SrRuCdH6 (space group No. 160) by hybrid DFT (HSE06) -> calculated band gap E_g 3.67 eV